amorphous In-Ga-Zn-O (In:Ga:Zn = 1:2:1), In atom (bonded to 5 O; 3.91 Å from the defect) at an O vacancy (charge 0; the missing O was bonded to 3 Ga; nearest metals Ga at 1.6 Å, Ga at 1.8 Å, Ga at 2.4 Å, Zn at 2.7 Å and Ga at 3.5 Å) by LAK on r2SCAN geometries (remark: such values missed their lab check, which had only other elements; a learned potential made the glass) → ¹¹⁵In NMR quadrupolar coupling parameter C_Q 117 MHz
amorphous In-Ga-Zn-O (In:Ga:Zn = 2:1:1), In atom (bonded to 6 O at 2.14 to 2.26 Å) (the higher in coupling of 2 such), defect-free quenched configuration #3 by DFT-r2SCAN (remark: such values missed their lab check, which had only other elements; a learned potential made the glass) → ¹¹⁵In NMR quadrupolar coupling parameter C_Q 166 MHz, electric field gradient asymmetry parameter 0.67
amorphous-phase In<sub>2</sub>O<sub>3</sub>, In atom (bonded to 6 O; 3.75 Å from the defect) at an O vacancy (charge 0; the missing O was bonded to 3 In; nearest metals In at 1.5 Å, In at 2.0 Å, In at 2.3 Å, In at 3.4 Å and In at 3.6 Å) by DFT-r2SCAN (remark: such values missed their lab check, which had only other elements; a learned potential made the glass; it may ionize in a larger cell) → ¹¹⁵In NMR quadrupolar coupling parameter C_Q 324 MHz, electric field gradient asymmetry parameter 0.27
amorphous In-Ga-O with In:Ga = 1:2, In atom (bonded to 6 O at 2.07 to 2.23 Å), defect-free quenched configuration #2 by DFT-r2SCAN (remark: such values missed their lab check, which had only other elements; a learned potential made the glass) → ¹¹⁵In NMR quadrupolar coupling parameter C_Q 139 MHz, electric field gradient asymmetry parameter 0.53
amorphous In-Ga-O with In:Ga = 2:1, In atom (bonded to 6 O at 2.05 to 2.44 Å), defect-free quenched configuration #2 by LAK on r2SCAN geometries (remark: such values missed their lab check, which had only other elements; a learned potential made the glass) → ¹¹⁵In NMR quadrupolar coupling parameter C_Q -215 MHz
amorphous In-Ga-Zn oxide (In:Ga:Zn = 5:1:6), In atom (bonded to 6 O; 2.59 Å from the defect) at an O vacancy holding two H (charge +2; as one H on metal and a hydroxyl; the missing O was bonded to 1 In, 1 Ga and 1 Zn; nearest metals Zn at 1.7 Å, Ga at 2.0 Å, In at 2.8 Å, Zn at 3.3 Å and Zn at 3.3 Å) by HSE06 on r2SCAN geometries (remark: such values missed their lab check, which had only other elements; a learned potential made the glass) → ¹¹⁵In NMR quadrupolar coupling parameter C_Q -96 MHz
low-density amorphous InGaZnO<sub>4</sub> (5.53 g/cm³), In atom (bonded to 6 O at 2.06 to 2.37 Å), defect-free quenched configuration #3 by r2SCAN with semicore states (remark: such values missed their lab check, which had only other elements; a learned potential made the glass) → ¹¹⁵In NMR quadrupolar coupling parameter C_Q 142 MHz
amorphous In-Zn-O with In:Zn = 1:2, In atom (bonded to 5 O; 3.83 Å from the defect) at an O vacancy holding one H (charge -1; as H on metal; the missing O was bonded to 1 In and 2 Zn; nearest metals Zn at 1.8 Å, Zn at 2.0 Å, In at 2.2 Å, In at 3.2 Å and Zn at 3.3 Å) by LAK on r2SCAN geometries (remark: such values missed their lab check, which had only other elements; a learned potential made the glass; it may ionize in a larger cell; metals trap two of the electrons, and in HSE06 such forms are almost never as stable as charge +1) → ¹¹⁵In NMR quadrupolar coupling parameter C_Q 180 MHz
amorphous In-Ga-O with In:Ga = 1:1, In atom (with a share of the trapped electrons; neighbours O at 2.09, 2.10, 2.19 and 2.21 Å; nearest metal Ga at 2.97 Å; 1.91 Å from the defect) at an O vacancy (charge 0; the missing O was bonded to 2 In and 1 Ga; nearest metals Ga at 1.7 Å, In at 1.9 Å, In at 2.0 Å, Ga at 3.7 Å and In at 3.7 Å) by HSE06 on r2SCAN geometries (remark: such values missed their lab check, which had only other elements; a learned potential made the glass; the structure isn't a minimum in HSE06) → ¹¹⁵In NMR quadrupolar coupling parameter C_Q 232 MHz, electric field gradient asymmetry parameter 0.52
amorphous In-Zn oxide (In:Zn = 1:3), In atom (bonded to 6 O; 3.74 Å from the defect) at an O vacancy holding one H (charge -1; as H on metal; the missing O was bonded to 1 In and 3 Zn; nearest metals In at 1.4 Å, Zn at 1.8 Å, Zn at 2.1 Å, Zn at 2.7 Å and Zn at 3.3 Å) by LAK on r2SCAN geometries (remark: such values missed their lab check, which had only other elements; a learned potential made the glass; it may ionize in a larger cell; metals trap two of the electrons, and in HSE06 such forms are almost never as stable as charge +1) → ¹¹⁵In NMR quadrupolar coupling parameter C_Q 69 MHz
amorphous In-Ga-Zn-O (In:Ga:Zn = 4:2:3), In atom (bonded to 6 O at 2.09 to 2.26 Å), defect-free quenched configuration #1 by HSE06 on r2SCAN geometries (remark: such values missed their lab check, which had only other elements; a learned potential made the glass) → ¹¹⁵In NMR quadrupolar coupling parameter C_Q -70 MHz
amorphous In-Ga-O with In:Ga = 3:1, In atom (bonded to 6 O at 2.13 to 2.32 Å), defect-free quenched configuration #4 by LAK on r2SCAN geometries (remark: such values missed their lab check, which had only other elements; a learned potential made the glass; the sign means little, as η is near 1) → ¹¹⁵In NMR quadrupolar coupling parameter C_Q 165 MHz